{"formula": "a single Au adatom on Ag(110)", "xc": "r2SCAN+rVV10", "shortest adatom–Ag bond length at the saddle point of the hop with the lowest activation energy [Å]": 2.64, "Δz from the clean surface's topmost atom, at the saddle point of the hop with the lowest activation energy [Å]": 1.13, "q_Bader at the saddle point of the easiest hop [e]": -0.36, "adatom local spin magnetic moment, magnitude, by Hirshfeld analysis at the saddle of the minimum-barrier hop [μB]": 0.00}
{"formula": "Rh in place of one Ir atom 2.3 Å below the Al/Ir-terminated IrAl(110) surface", "xc": "BEEF-vdW on rescaled rev-vdW-DF2 geometries", "remark": "the same calculation in rev-vdW-DF2 missed its lab check on pure metals", "substitution energy of Rh for Ir relative to bulk Rh and bulk Ir [eV]": -0.30, "segregation energy relative to the equivalent site 4.4 Å below the surface (negative if this site is favored) [eV]": -0.06}
{"formula": "TiSi", "sg": "Pnma", "case": "Co migration by the vacancy mechanism, on Ti's site, paired with a vacancy of Ti, axes b < c < a", "xc": "optB86b-vdW on r2SCAN geometries", "remark": "not checked against measurements", "solute–vacancy binding energy (positive = attractive) [eV]": 0.41}
{"formula": "rhombohedral YOF", "sg": "R-3m", "case": "Ag on Y's site, with the pure elements as reservoirs", "xc": "r2SCAN with HSE06 band edges", "remark": "not checked against measurements", "formation energy with the Fermi level at midgap [eV]": 9.42, "energetically most favorable charge state, Fermi level halfway between VBM and CBM [e]": -2}
{"formula": "single Pt adatom at a triangular-microfacet step edge (B step) on the (0001) face of Hf", "xc": "transition-state theory on RPBE with PBEsol's prefactor", "remark": "the same calculation in r2SCAN+rVV10 missed its lab check on barriers", "terrace hopping rate per path at 25 °C [s⁻¹]": 5.6e+06, "terrace hopping rate per path at 100 °C [s⁻¹]": 7.3e+07, "terrace hopping rate per path at 250 °C [s⁻¹]": 1.4e+09, "terrace hopping rate per path at 400 °C [s⁻¹]": 6.9e+09}
{"formula": "4H-SiC", "sg": "P63mc", "case": "Sc on Si's site next to interstitial C, 4H polytype, charge -2, spin 1/2, on the quasi-cubic site of Si, about Cs symmetry, nucleus: Si with 4 C at 1.86 to 1.89 Å, 4.41 Å from the atom with the most spin, mean of 2 alike", "xc": "PBEsol on HSE06 geometries", "remark": "the isotropic part lacks core polarization", "isotropic hyperfine constant a(²⁹Si) [MHz]": -13.1, "anisotropic HF interaction constant b for ²⁹Si (defined by A∥ = a + 2b) [MHz]": -1.60}
{"formula": "product complex of the gas-phase ligand exchange Rh(acac)(cod) + Al(CH3)2Cl → Rh(cod)Cl + Al(acac)(CH3)2", "case": "singlet; acac: acetylacetonate, cod: 1,5-cyclooctadiene", "xc": "ωB97X-D3(BJ)", "Al–O separation for the bond created by the reaction [Å]": 1.87, "Mayer bond order (MBO) of the Al–O bond created during the reaction": 1.33}
{"formula": "a-InGaZnO4 terminated by OH at an areal density of 6.9 nm⁻²", "case": "band of the Si-H stretch of SiH2 bonded to two O (the higher in wavenumber of 2 such; one mode per cell) at the reacting site after the step O-H* + O-SiH2(NEt2)* → (O)2SiH2* + HNEt2 (earlier: SiH2(NEt2)2 binds at O-H and loses NEt2 as HNEt2), 1.2 nm² per periodic cell", "xc": "rev-vdW-DF2", "remark": "such values missed their lab check in r2SCAN+rVV10; one small patch, and a learned potential made the glass; the product may have lower forms", "ω_harm [cm⁻¹]": 2147}
{"formula": "Ir(CO)3 adsorbed on Ir(100)", "xc": "RPBE//rev-vdW-DF2", "remark": "the same calculation in rev-vdW-DF2 missed its lab check", "E_f (vs. Ir(s), CH4(g), H2O(g), H2(g)) [eV]": 3.85}
{"formula": "hydroxylated wurtzite ZnO(0001) with a bridging OH density of 5.6 × 10¹⁴ cm⁻²", "case": "surface Zn atom (bonded to 4 O, and to F of the adsorbate; 1.0 Å below the adsorbate-free surface's top heavy atom) beside reacted NF3 (split into NO (with O from the slab, on O) and 3 × F (on Zn)), at a coverage of 0.92/nm²", "xc": "r2SCAN ΔSCF on r2SCAN+rVV10 geometries", "remark": "its lab check passed, but had no case like this; the slab has an unscreened polarization field; other products may be lower", "final-state relaxation term in BE(Zn 2p3/2) − BE(substrate Zn 2p3/2) [eV]": 0.62}
{"formula": "O diffusion along the coherent interface of Cu(111) with two sheets of h-BN", "case": "1:1 surface unit cells, twist angle 0°, in-plane strain in BN of 0.7% and 0.7%", "xc": "r2SCAN+rVV10", "remark": "the same calculation in r2SCAN missed its lab check; an idealized interface", "Q = E_f + E_m along [-101] (E_f = 0 if no defect must form) [eV]": 0.61, "Q = E_f + E_m along [1-21] (E_f = 0 if no defect must form) [eV]": 0.61, "change in diffusion activation energy from bulk to boundary (direction of lowest activation energy) [eV]": -0.02, "Q_gb − Q_v + E_seg (minimum over directions, E_seg < 0 for segregation) [eV]": -2.03}
{"formula": "tetragonal NbAl3", "sg": "I4/mmm", "case": "helium at an interstitial site, energetically preferred site, He with 5 neighboring Al", "xc": "DFT-r2SCAN", "net Bader charge of helium [e]": -0.27, "QTAIM atomic basin volume of He [Å^3]": 4.5}
{"formula": "amorphous ternary oxide containing indium and gallium in a mole ratio of 1 to 2", "case": "In atom (bonded to 6 O; 2.91 Å from the defect) at interstitial H (charge +1; as a hydroxyl; nearest metals Ga at 2.3 Å, Ga at 2.5 Å, Ga at 2.6 Å, In at 2.8 Å and In at 2.9 Å)", "xc": "HSE06 on r2SCAN geometries", "remark": "such values missed their lab check, which had only other elements; a learned potential made the glass", "C_Q(¹¹⁵In) [MHz]": 200}
{"formula": "AlN", "case": "vacancy on the nitrogen sublattice neighboring boron incorporated on the aluminum sublattice, 0 charge state, S = 1/2, symmetry close to Cs", "xc": "DD-PBE0 on HSE06 geometries", "total spin-up minus spin-down population of the Al atoms [electrons]": 0.27, "total spin-up minus spin-down population of the B atoms [electrons]": 0.52, "total spin-up minus spin-down population of the N atoms [electrons]": 0.21}
{"formula": "clean Al(111)", "case": "surface Al atom (bonded to 6 Al, and to F of the adsorbate; 0.4 Å above the adsorbate-free surface's top heavy atom) beside reacted hexafluorobutadiene (split into 2 × F (on Al) and C4F4 (on Al)), at a coverage of 0.91/nm²", "xc": "PBEsol ΔSCF on r2SCAN+rVV10 geometries", "remark": "its lab check passed, but had no case like this; other products may be lower", "Al 2p3/2 binding energy (referenced to the Fermi level, calibrated to one measured line) [eV]": 72.87, "Al 2p3/2 chemical shift referenced to the substrate's own Al 2p3/2 line [eV]": 0.23}
{"formula": "Rh(acac)(CO)2(ads) → Rh(CH3C(O)CHC(CH2)O)(CO)2(ads) + H(ads) on Rh(111) at a preadsorbed Al coverage of 11.4 nm⁻²", "case": "1.57 nm² cell, acac: acetylacetonate", "xc": "RPBE//rev-vdW-DF2", "remark": "the layer has a lower arrangement that the search missed; the surface itself rearranges; the search may have missed a lower arrangement of the layer; further bonds break past the saddle", "E_TS relative to the gas-phase reactant [eV]": -1.00}
{"formula": "β-Si3N4(0001) surface with 6.0 NH2/nm² and 6.0 NH/nm²", "case": "reaction N-H* + N-Sn(NMe2)3* → (N)2Sn(NMe2)2* + HNMe2 (later ligand exchange; following N-H* + Sn(NMe2)4 → N-Sn(NMe2)3* + HNMe2; the grafted Sn is bonded to one NH of the surface), A_cell = 1.50 nm²", "xc": "r2SCAN+rVV10", "remark": "this method missed its lab check on barriers; may be largely strain", "activation energy [eV]": 1.15, "backward activation energy from the adsorbed product complex [eV]": 0.91}
{"formula": "2H-MoS2", "sg": "P6_3/mmc", "case": "fluorine incorporated on the sulfur sublattice neighboring carbon incorporated on the sulfur sublattice, 2H polytype, at the measured lattice, charge 0, C3v symmetry, atom: the defect's C, with 3 Mo and 1 F as neighbours", "xc": "DFT-r2SCAN", "on-site IFC along the stiffest principal axis (rest of the lattice fixed) [eV/Å²]": 16.6, "second-largest eigenvalue of the single-atom Hessian (all other atoms frozen) [eV/Å²]": 16.2, "on-site force constant along the softest direction (all other atoms fixed) [eV/Å²]": 15.9}
{"formula": "trigonal Pt2Al3", "sg": "P-3m1", "case": "unsupported nanowire of diameter 0.62 nm with its axis along [0001], made, periodic Al6Pt4 cell of 10 atoms, current parallel to the wire, at 300 K", "xc": "PBEsol on rescaled r2SCAN geometries", "remark": "not checked against measurements", "ballistic-limit conductance (chemical potential shift Δμ = -0.2 eV) [G₀]": 2.40, "ballistic-limit conductance (chemical potential shift Δμ = -0.1 eV) [G₀]": 1.38, "ballistic-limit conductance (chemical potential shift Δμ = +0.1 eV) [G₀]": 0.590, "ballistic-limit conductance (chemical potential shift Δμ = +0.2 eV) [G₀]": 1.12}
{"formula": "short-circuited IrO2(100)/HfO2(001)/IrO2(100) capacitor with a polar Pca2_1 film and O-terminated electrodes", "case": "8 cation planes thick, rutile IrO2 strained to fit the film, abrupt single-domain model, polarization counted from cubic fluorite, polarized from bottom to top, with one O moved from the film's outermost layer into the electrode at the top interface, one per 79 Å², neutral cell", "xc": "r2SCAN+rVV10", "remark": "not checked against measurements; the electrode is strained by up to 5.1%; the film became distorted at an interface", "distance between the vacant site and its nearest O neighbour in the relaxed structure [Å]": 2.39, "distance between the vacant site and its nearest Ir neighbour in the relaxed structure [Å]": 1.53, "distance between the vacant site and its nearest Hf neighbour in the relaxed structure [Å]": 1.52, "distance from the moved O to the nearest O (after relaxation) [Å]": 1.42, "relaxed d_min(O–Ir) for the moved O [Å]": 1.87}
{"formula": "H-Si(110) surface with each top Si atom singly terminated", "case": "etch step (*Si)(*SiH)SiH2 + H(g) → (*Si)SiH3 + *SiH• (H• breaking the Si-Si chain bond; once the site has reacted with 1 H2), A_cell = 1.25 nm²", "xc": "r2SCAN+rVV10", "remark": "not checked against measurements", "E(product) − E(separated reactants) [eV]": -0.95}
{"formula": "initially bare (1-102) surface of α-Al2O3 after O → 2 Br exchange at 4.1 O sites per nm²", "case": "1.22 nm² slab cell", "xc": "r2SCAN+rVV10", "remark": "a rebuilt layer, which a real surface needn't reach", "shift of the vacuum level from the unmodified surface, relative to the potential deep in the slab [eV]": 1.66}
{"formula": "monoclinic ZrO2", "case": "carbon incorporated on the oxygen sublattice, threefold-coordinated O site, -2 charge state, free-carrier scattering neglected, defect concentration 1×10²⁰ cm⁻³", "xc": "r2SCAN + T-matrix and Boltzmann transport", "remark": "this method missed its lab check on dopants that give free carriers; the host's anharmonic force constants fit less well than usual", "average phonon-defect scattering rate at 1.5 THz due to the mass difference only [ns⁻¹]": 0.0012, "average phonon-defect scattering rate at 2 THz due to the mass difference only [ns⁻¹]": 0.0039, "average phonon-defect scattering rate at 3 THz due to the mass difference only [ns⁻¹]": 0.032, "average phonon-defect scattering rate at 4 THz due to the mass difference only [ns⁻¹]": 0.42, "average phonon-defect scattering rate at 6 THz due to the mass difference only [ns⁻¹]": 1.9, "average phonon-defect scattering rate at 8 THz due to the mass difference only [ns⁻¹]": 11}
{"formula": "unmodified anatase TiO2(001)", "case": "etch step CH3F(g) → CH3 (on 1 O) + F (on 1 Ti), with the surface's Ti-O parted (CH3F breaking its C-F bond), 1.28 nm² slab cell", "xc": "rev-vdW-DF2//r2SCAN+rVV10", "remark": "not checked against measurements; the surface is metastable, as it has a lower form", "adsorption energy of the reactant in the initial state, negative when bound [eV]": -0.55, "E(product) − E(separated reactants) [eV]": -2.34}
{"formula": "the reaction Hf(N(CH3)2)Cp(NH)* + H* → HfCp(NH)* + HN(CH3)2* on Hf/N-terminated HfN(100)", "xc": "rev-vdW-DF2", "remark": "this method puts whole depositions too far uphill", "reaction energy at infinite separation of the adsorbed species [eV]": 1.23}
{"formula": "reaction TiCpCl3* → TiCl3* + (Cp)* on Si-terminated C54-TiSi2(111) precovered with 8.8 Si per nm²", "case": "slab cell with a surface area of 1.36 nm²", "xc": "harmonic transition-state theory on RPBE//rev-vdW-DF2", "remark": "may be too fast, as any rise to the separated fragments isn't counted; the reactant is unbound in this method, so this means little", "log10 of the forward rate constant in s⁻¹ at 200 °C": -9.8, "log10 of the forward rate constant in s⁻¹ at 300 °C": -6.0, "log10 of the forward rate constant in s⁻¹ at 400 °C": -3.2}
{"formula": "amorphous ternary oxide containing indium and gallium in a mole ratio of 2 to 1", "case": "O atom (bonded to 1 In and 2 Ga; 3.12 Å from the defect) at an O vacancy holding one H (charge -1; as H on metal; the missing O was bonded to 1 In and 2 Ga; nearest metals Ga at 1.7 Å, Ga at 1.9 Å, In at 1.9 Å, In at 3.2 Å and In at 3.3 Å)", "xc": "HSE06 on r2SCAN geometries", "remark": "such values missed their lab check; a learned potential made the glass; it may ionize in a larger cell; metals trap two of the electrons, and in HSE06 such forms are almost never as stable as charge +1", "¹⁷O quadrupole coupling C_Q (eQV_zz/h) [MHz]": 5.49}
{"formula": "diamond-cubic Ge", "sg": "Fd-3m", "case": "C on Ge's site next to P on Ge's site, net spin 1 μB at charge 0 and 0 μB at charge -1", "xc": "HISS", "remark": "the pair isn't bound at some charges; such values missed their lab check", "relaxation energy in charge state 0, from the equilibrium geometry of charge state -1 [eV]": 0.16, "Huang–Rhys factor in charge state 0, starting from the geometry of charge state -1": 7.0, "effective phonon energy at charge 0, 0/-1 configuration coordinate [meV]": 24, "relaxation energy in charge state -1, from the equilibrium geometry of charge state 0 [eV]": 0.17, "Huang–Rhys factor in charge state -1, starting from the geometry of charge state 0": 6.7, "effective phonon energy at charge -1, 0/-1 configuration coordinate [meV]": 25}
{"formula": "clean Pd(111)", "case": "surface Pd atom (bonded to 9 Pd, and to Si of the adsorbate; 0.1 Å above the adsorbate-free surface's top heavy atom; Pd-Pd 2.70 to 2.85 Å, Pd-adsorbate Si 2.25 Å) beside reacted SiH2Cl2 (split into Cl2Si (on Pd) and 2 × H (on Pd)), at a coverage of 0.95/nm²", "xc": "PBEsol ΔSCF on r2SCAN+rVV10 geometries", "remark": "its lab check passed, but had no case like this; other products may be lower", "Pd 3d5/2 binding energy (referenced to the Fermi level, calibrated to one measured line) [eV]": 335.74, "Pd 3d5/2 chemical shift referenced to the substrate's own Pd 3d5/2 line [eV]": 0.66}
{"formula": "P-for-Cu substitution in amorphous Cu50Ta50", "case": "averaged over sites", "xc": "RPBE on r2SCAN geometries", "remark": "not checked against measurements; a learned potential made the glass; only 1 site gave a value; sites were chosen for an easy hop of the host's atom", "energy gained on bringing a Cu vacancy from far away to a neighbouring site [eV]": 0.14, "vacancy-mediated migration barrier into an adjacent Cu vacancy [eV]": 1.51}
{"formula": "Si-O bond-breaking step in the wet etch of Si(CH3)2(OH)-OSi(OH)3 (low-k organosilicate glass cluster model) by aqueous HF with H3PO4", "case": "with 3 extra waters treated explicitly, 1 mol L⁻¹ preassembled etchant, via an associative path other than the lowest path identified", "xc": "r2SCAN-D4/SMD//B3LYP-D4", "remark": "this method missed its lab check", "free energy of activation ΔG_act (25 °C, max. rise from reactants or any prior minimum) [kJ mol⁻¹]": 71.3}
{"formula": "gaseous LiCp", "case": "name: (cyclopentadienyl)lithium", "xc": "binary-encounter-Bethe (BEB) theory on G0W0 levels//ωB97X-D3(BJ)", "remark": "not checked against measurements", "total electron ionization cross section at 70 eV [Å²]": 14.6, "total electron ionization cross section at 100 eV [Å²]": 13.9, "total electron ionization cross section at 200 eV [Å²]": 10.7, "total electron ionization cross section at 500 eV [Å²]": 6.18, "total electron ionization cross section at 1000 eV [Å²]": 3.72}